Simulation summary

[ωB97M-V/SMD//B3LYP-D4] InF2(H2O)–OIn(OH)2(H2O) + H2O (aqueous In–O cleavage, In2O3 cluster model), hydrolysis in pure water, 3 additional explicit water molecules (remark: this method missed its lab check; the metal has fewer neighbors than in many solids, so may react far more easily than its film; the metal may hold too few waters; ωB97M-V's barriers on metals are below measured ones; forms with a further bridge, which can be much lower, were left out): in vacuo electronic energy contribution to the free energy of activation at 25 °C = 17.5 kJ/mol, implicit-solvent correction to the activation free energy at 25 °C = 24.2 kJ/mol, ZPE contribution to ΔG‡ at 25 °C = 0.0 kJ/mol, thermal enthalpy part of the Gibbs energy barrier at 25 °C = -4.1 kJ/mol, contribution of the entropy of activation to ΔG‡ at 25 °C (−TΔS‡) = 7.7 kJ/mol
[ωB97M-V/SMD//B3LYP-D4] Si–N bond cleavage in the silicon nitride cluster model Si(OH)3-NHSi(OH)3 by HF with H3PO4 in aqueous solution, associative route in 1 M pre-associated etchant with 3 extra explicit solvent waters (remark: this method missed its lab check; rough, as its top isn't a saddle; ωB97M-V's Si-N barriers are far below those from measured etch rates): in vacuo electronic energy contribution to the free energy of activation at 25 °C = -50.6 kJ/mol, implicit-solvent correction to the activation free energy at 25 °C = -6.1 kJ/mol, ZPE contribution to ΔG‡ at 25 °C = 21.0 kJ/mol, thermal enthalpy part of the Gibbs energy barrier at 25 °C = -5.4 kJ/mol, contribution of the entropy of activation to ΔG‡ at 25 °C (−TΔS‡) = 68.7 kJ/mol